{"compound": "Na2Cu2USe4", "space_group": "C2/m", "method": "r2SCAN shifted to the HSE06 gap", "n(0)": 2.57, "high-frequency dielectric constant ε_∞": 6.61, "real refractive index (589 nm)": 3.02, "Δn(λ → ∞)": 0.271, "birefringence value (Δn) at λ = 589 nm": 0.818, "lowest photon energy with direct absorption coefficient α_dir ≥ 1 μm⁻¹ [eV]": 2.18}
{"compound": "Ra3In4O9", "space_group": "R-3m", "method": "r2SCAN shifted to the HSE06 gap", "n(0)": 2.04, "high-frequency dielectric constant ε_∞": 4.18, "real refractive index (589 nm)": 2.11, "Δn(λ → ∞)": 0.069, "birefringence value (Δn) at λ = 589 nm": 0.070, "Abbe no.": 20}
{"compound": "C18H16N2S3", "space_group": "C2/c", "method": "r2SCAN+rVV10 shifted to the HSE06 gap", "n(0)": 1.88, "high-frequency dielectric constant ε_∞": 3.53, "real refractive index (589 nm)": 1.94, "Δn(λ → ∞)": 0.161, "birefringence value (Δn) at λ = 589 nm": 0.179, "Abbe no.": 21}
{"compound": "CuScSrTe3", "space_group": "P2_1/m", "method": "r2SCAN+rVV10 shifted to the HSE06 gap", "n(0)": 2.96, "high-frequency dielectric constant ε_∞": 8.73, "real refractive index (589 nm)": 3.75, "Δn(λ → ∞)": 0.224, "birefringence value (Δn) at λ = 589 nm": 0.981, "lowest photon energy with direct absorption coefficient α_dir ≥ 1 μm⁻¹ [eV]": 1.40}
{"compound": "InIrSe3", "space_group": "R-3", "method": "r2SCAN+rVV10 shifted to the HSE06 gap", "n(0)": 3.61, "high-frequency dielectric constant ε_∞": 13.1, "real refractive index (589 nm)": 3.18, "Δn(λ → ∞)": 0.211, "birefringence value (Δn) at λ = 589 nm": 1.463, "lowest photon energy with direct absorption coefficient α_dir ≥ 1 μm⁻¹ [eV]": 1.14}
{"compound": "C40H24S2", "space_group": "P-1", "method": "r2SCAN+rVV10 shifted to the HSE06 gap", "n(0)": 2.33, "high-frequency dielectric constant ε_∞": 5.43, "real refractive index (589 nm)": 1.39, "Δn(λ → ∞)": 1.141, "birefringence value (Δn) at λ = 589 nm": 1.925, "lowest photon energy with direct absorption coefficient α_dir ≥ 1 μm⁻¹ [eV]": 1.26}
{"compound": "CaCuLaS3", "space_group": "Pnma", "method": "r2SCAN shifted to the HSE06 gap", "n(0)": 2.58, "high-frequency dielectric constant ε_∞": 6.64, "real refractive index (589 nm)": 2.85, "Δn(λ → ∞)": 0.026, "birefringence value (Δn) at λ = 589 nm": 0.132, "lowest photon energy with direct absorption coefficient α_dir ≥ 1 μm⁻¹ [eV]": 2.22}
{"compound": "C10H17N7O2", "space_group": "P-1", "method": "r2SCAN+rVV10 shifted to the HSE06 gap", "n(0)": 1.78, "high-frequency dielectric constant ε_∞": 3.17, "real refractive index (589 nm)": 1.87, "Δn(λ → ∞)": 0.489, "birefringence value (Δn) at λ = 589 nm": 0.635, "Abbe no.": 7.8}
{"compound": "Ruddlesden–Popper Ba3O7Sn2", "method": "r2SCAN shifted to the HSE06 gap", "n(0)": 1.97, "high-frequency dielectric constant ε_∞": 3.87, "real refractive index (589 nm)": 2.01, "Δn(λ → ∞)": 0.023, "birefringence value (Δn) at λ = 589 nm": 0.026, "Abbe no.": 32}
{"compound": "Bi2Pb3Se4Te2", "space_group": "R-3m", "method": "r2SCAN+rVV10 shifted to the HSE06 gap", "n(0)": 4.27, "high-frequency dielectric constant ε_∞": 18.2, "real refractive index (589 nm)": 6.23, "Δn(λ → ∞)": 0.116, "birefringence value (Δn) at λ = 589 nm": 0.861, "lowest photon energy with direct absorption coefficient α_dir ≥ 1 μm⁻¹ [eV]": 1.28}
{"compound": "BiNi2O6Y", "space_group": "R3", "method": "r2SCAN+U shifted to the HSE06 gap", "n(0)": 2.22, "high-frequency dielectric constant ε_∞": 4.91, "real refractive index (589 nm)": 2.35, "Δn(λ → ∞)": 0.091, "birefringence value (Δn) at λ = 589 nm": 0.121, "lowest photon energy with direct absorption coefficient α_dir ≥ 1 μm⁻¹ [eV]": 2.60}
{"compound": "C18H20Li2O12", "space_group": "P-1", "method": "r2SCAN+rVV10 shifted to the HSE06 gap", "n(0)": 1.80, "high-frequency dielectric constant ε_∞": 3.23, "real refractive index (589 nm)": 1.89, "Δn(λ → ∞)": 0.467, "birefringence value (Δn) at λ = 589 nm": 0.599, "lowest photon energy with direct absorption coefficient α_dir ≥ 1 μm⁻¹ [eV]": 2.63}
{"compound": "In2Mg2S4Se", "space_group": "P-3m1", "method": "r2SCAN+rVV10 shifted to the HSE06 gap", "n(0)": 2.39, "high-frequency dielectric constant ε_∞": 5.72, "real refractive index (589 nm)": 2.58, "Δn(λ → ∞)": 0.184, "birefringence value (Δn) at λ = 589 nm": 0.377, "lowest photon energy with direct absorption coefficient α_dir ≥ 1 μm⁻¹ [eV]": 2.15}
{"compound": "LiMg2S4Sc", "space_group": "P2/m", "method": "r2SCAN shifted to the HSE06 gap", "n(0)": 2.37, "high-frequency dielectric constant ε_∞": 5.62, "real refractive index (589 nm)": 2.50, "Δn(λ → ∞)": 0.094, "birefringence value (Δn) at λ = 589 nm": 0.122, "lowest photon energy with direct absorption coefficient α_dir ≥ 1 μm⁻¹ [eV]": 2.88}
{"compound": "C22H24CuN14O6", "space_group": "P-1", "method": "r2SCAN+rVV10 shifted to the HSE06 gap", "n(0)": 1.72, "high-frequency dielectric constant ε_∞": 2.96, "real refractive index (589 nm)": 1.76, "Δn(λ → ∞)": 0.326, "birefringence value (Δn) at λ = 589 nm": 0.361, "Abbe no.": 29}
{"compound": "HNaO", "space_group": "P2_1/m", "method": "r2SCAN+rVV10 shifted to the HSE06 gap", "n(0)": 1.49, "high-frequency dielectric constant ε_∞": 2.23, "real refractive index (589 nm)": 1.51, "Δn(λ → ∞)": 0.033, "birefringence value (Δn) at λ = 589 nm": 0.033, "Abbe no.": 50, "experiment": "HNaO (orthorhombic, Cmcm): refractive index 1.457 (at 589 nm, least principal value)"}
{"compound": "As2K2PdSe6", "space_group": "P-3", "method": "r2SCAN+rVV10 shifted to the HSE06 gap", "n(0)": 3.23, "high-frequency dielectric constant ε_∞": 10.5, "real refractive index (589 nm)": 3.99, "Δn(λ → ∞)": 0.718, "birefringence value (Δn) at λ = 589 nm": 0.851, "lowest photon energy with direct absorption coefficient α_dir ≥ 1 μm⁻¹ [eV]": 1.20}
{"compound": "C16H22Ce2O14P4", "space_group": "P-1", "method": "r2SCAN+rVV10 shifted to the HSE06 gap", "n(0)": 1.65, "high-frequency dielectric constant ε_∞": 2.72, "real refractive index (589 nm)": 1.66, "Δn(λ → ∞)": 0.153, "birefringence value (Δn) at λ = 589 nm": 0.164, "Abbe no.": 57}
{"compound": "C10H10ClNO3", "space_group": "P-1", "method": "r2SCAN+rVV10 shifted to the HSE06 gap", "n(0)": 1.84, "high-frequency dielectric constant ε_∞": 3.37, "real refractive index (589 nm)": 1.92, "Δn(λ → ∞)": 0.517, "birefringence value (Δn) at λ = 589 nm": 0.621, "Abbe no.": 12}
{"compound": "Al2AsS4", "space_group": "P4/nnc", "method": "r2SCAN shifted to the HSE06 gap", "n(0)": 2.60, "high-frequency dielectric constant ε_∞": 6.74, "real refractive index (589 nm)": 2.83, "Δn(λ → ∞)": 0.347, "birefringence value (Δn) at λ = 589 nm": 0.484, "Abbe no.": 7.9}
{"compound": "Rb2CaCuF6", "space_group": "P4/mmm", "method": "r2SCAN shifted to the HSE06 gap", "n(0)": 1.45, "high-frequency dielectric constant ε_∞": 2.10, "real refractive index (589 nm)": 1.46, "Δn(λ → ∞)": 0.021, "birefringence value (Δn) at λ = 589 nm": 0.023, "Abbe no.": 100}
{"compound": "CeF7Ti", "space_group": "P2_1", "method": "r2SCAN+U shifted to the HSE06 gap", "n(0)": 1.56, "high-frequency dielectric constant ε_∞": 2.42, "real refractive index (589 nm)": 1.60, "Δn(λ → ∞)": 0.026, "birefringence value (Δn) at λ = 589 nm": 0.046, "lowest photon energy with direct absorption coefficient α_dir ≥ 1 μm⁻¹ [eV]": 2.57}
{"compound": "H6NiRa", "space_group": "R-3m", "method": "r2SCAN shifted to the HSE06 gap", "n(0)": 2.03, "high-frequency dielectric constant ε_∞": 4.13, "real refractive index (589 nm)": 2.12, "Δn(λ → ∞)": 0.011, "birefringence value (Δn) at λ = 589 nm": 0.015, "Abbe no.": 14}
{"compound": "AsBi3Te6", "space_group": "R3m", "method": "r2SCAN+rVV10 shifted to the HSE06 gap", "n(0)": 5.46, "high-frequency dielectric constant ε_∞": 29.9, "real refractive index (589 nm)": 6.85, "Δn(λ → ∞)": 0.304, "birefringence value (Δn) at λ = 589 nm": 1.398, "lowest photon energy with direct absorption coefficient α_dir ≥ 1 μm⁻¹ [eV]": 0.81}